Simulation summary

LaPdCrO6 (P-31c, trigonal)
functional: r2SCAN+SOC
orbital magnetic moment of palladium with spins along c: -0.003 μ_B
orbital magnetic moment of chromium with spins along c: -0.016 μ_B
Pd orbital moment for magnetization along [1 −1 0]: 0.003 μ_B
Cr orbital moment for magnetization along [1 −1 0]: -0.036 μ_B

MnInF3 (P-1, triclinic)
functional: r2SCAN+U+rVV10
hole effective mass at 14° from the b axis: 0.42 m_e
m* of holes at 20° from the normal to (100): 3.4 m_e
m* of holes at 8° from the normal to (001): 18 m_e

HfRh6As4 (P-6m2, hexagonal)
functional: r²SCAN
DOS at the Fermi level: 0.49 per eV per atom

LiScVO4 (Imma, orthorhombic)
functional: r2SCAN+U
average volume per atom: 11 Å³/atom

Cs2ZnTe2 (Ibam, orthorhombic)
functional: r2SCAN+rVV10
minimum Zn–Te interatomic distance: 2.70 Å
minimum Cs–Zn interatomic distance: 3.78 Å

Ti6Co5Pt (Immm, orthorhombic)
functional: r²SCAN
Ti 3d projected DOS at the Fermi level (states/eV per Ti atom): 0.99
Co 3d projected DOS at the Fermi level (states/eV per Co atom): 0.22
Pt 5d projected DOS at the Fermi level (states/eV per Pt atom): 0.17

Ti4Pd3Cu4 (Immm, orthorhombic)
functional: r²SCAN
per-atom electron population of the occupied Ti(3d) states: 2.9
barycentre of the filled part of the Ti 3d band referenced to the Fermi energy: -2.02 eV
per-atom electron population of the occupied Pd(4d) states: 9.2
barycentre of the filled part of the Pd 4d band referenced to the Fermi energy: -3.90 eV
per-atom electron population of the occupied Cu(3d) states: 9.7
barycentre of the filled part of the Cu 3d band referenced to the Fermi energy: -3.38 eV

AlSnSbO6 (P-31c, trigonal)
functional: r²SCAN
⟨q_Bader⟩(Al): 2.59 e
⟨q_Bader⟩(Sn): 2.65 e
⟨q_Bader⟩(Sb): 3.10 e
⟨q_Bader⟩(O): -1.39 e

SnNb6S8 (P-3, trigonal)
functional: r²SCAN
ε″ (interband, 3 eV): 11
ε″ (interband, 5 eV): 11

Dy2GeAt2 (R-3m)
functional: r2SCAN+rVV10
average volume per atom: 33 Å³/atom

C13H11CdNO7 (P-1, triclinic)
functional: r2SCAN+SOC
VB spin splitting: 0.00 meV
spin-splitting coefficient α_VB: 0.00 eV Å
conduction-electron spin splitting: 0.00 meV
linear spin-splitting coefficient of the conduction band: 0.00 eV Å

Sc2ZrAl2 (Cmcm, orthorhombic)
functional: r²SCAN
B_0: 85 GPa

RbCu2TaSe4 (Ama2, orthorhombic)
functional: r2SCAN+rVV10 shifted to the HSE06 gap
real part of the refractive index for E ∥ a at 589 nm: 2.64
b-axis refractive index at 589 nm: 2.63
refractive index n in the crystallographic c direction at λ = 589 nm: 2.74

Sr2Ir3Al9 (C2/c, monoclinic), iridium-193 Mössbauer spectra
functional: r²SCAN
mean isomer shift δ with respect to metallic iridium: 0.45 mm/s

FeWTe2 (P3m1, trigonal)
functional: r2SCAN+rVV10
Fe 3d projected DOS at the Fermi level (states/eV per Fe atom): 0.024
W 5d projected DOS at the Fermi level (states/eV per W atom): 0.005
Te 5s projected DOS at the Fermi level (states/eV per Te atom): 0.00
Te 5p projected DOS at the Fermi level (states/eV per Te atom): 0.007

Sc3AgC (Imma, orthorhombic)
functional: r²SCAN
real part of the relative permittivity at 633 nm: 11
dielectric loss factor ε″ at 633 nm wavelength: 15